First-principles data

## LiBaInSb2 [I-4m2]
r2SCAN+rVV10 results
calculated minimum direct band gap with spin-orbit coupling: 0.31 eV

## SnRbBr2Cl [I4/mcm]
r2SCAN+rVV10 results
calculated minimum direct band gap with spin-orbit coupling: 0.78 eV

## RePO3Cl6 [P21/c]
r2SCAN+rVV10 results
calculated minimum direct band gap with spin-orbit coupling: 2.04 eV

## C12H36I4O6S6Zn [R-3]
r2SCAN+rVV10 results
calculated minimum direct band gap with spin-orbit coupling: 2.00 eV